Simulation summary

According to r2SCAN ΔSCF on r2SCAN+rVV10 geometries, a C atom (bonded to H, C and N; one of 2 alike) of intact adsorbed 1,3-dimethylimidazol-2-ylidene on amorphous SiO2 with 4.1 Si-CH3 per nm² (coverage 0.69 per nm²) (remark: its lab check passed, but had no case like this; one small patch, and a learned potential made the glass) has an EB(C 1s) (adsorbate-free surface E_vac = 0, calibrated to one experimental line) of 291.39 eV.